Simulation summary

| Compound | Case | Functional | Remark | Quadrupole coupling C_Q of ⁷¹Ga [MHz] |
|---|---|---|---|---|
| amorphous oxide of In and Ga in the atomic ratio 1:5 | Ga atom (bonded to 4 O; 2.66 Å from the defect) at an O vacancy (charge +2; the missing O was bonded to 1 In and 2 Ga; nearest metals In at 1.9 Å, Ga at 2.0 Å, Ga at 2.6 Å, Ga at 2.7 Å and In at 3.3 Å) | HSE06 on r²SCAN geometries | such values missed their lab check; a learned potential made the glass; includes a lasting rearrangement of the glass | 12.1 |